DFT results

crystal & symmetry & system & functional & remark & result \\
\hline
Sc$_3$CoPd$_2$ & P4/mmm & iron incorporated on the cobalt sublattice, site fraction 1/4 & MACE-MPA-0 (machine-learned potential) & - & substitution energy 0.53 eV \\
NbWSSe$_3$ & Pmn2$_1$ & ultrathin sheet, 4 layers thick & optB88-vdW & - & computed band gap 0.00 eV \\
Pd$_2$Si (dipalladium silicide) & P4/nmm & (100) slab, film 5.6 angstroms in thickness & r²SCAN & - & mean distance to the nearest neighbour 2.362 Å; distance between the film's outermost nuclei 3.948 Å; shortest distance between two atoms 2.322 Å \\
SrO$_3$(100) surface & Aea2 & film 11.7 angstroms in thickness & r2SCAN+D3(BJ) & - & surface energy 0.66 J/m² \\
Ga$_5$AlSn & P4/mmm & lead incorporated on the tin sublattice, site fraction 1/4 & PET-MAD-S 1.6 (machine-learned potential) & doubtful: it relaxed to a cell whose proportions differ from the given one's by over 8% & substitution energy -0.13 eV \\
HfTaCN & P3m1 & silicon incorporated on the carbon sublattice, site fraction 1/9 & HSE & - & substitution energy 4.59 eV \\
YAgOSe & R-3m & - & GGA-PBEsol & - & hole mass (harmonic mean over directions) 0.914 m_e; shear modulus (Hill average) 41.50 GPa; Young's modulus (Hill average) 109.4 GPa; elastic constant C11 142.1 GPa; elastic constant C12 78.19 GPa \\
Hf$_5$Zr$_3$N$_8$ & P2/m & - & GGA-PBEsol & - & energy of formation -1.99 eV per atom \\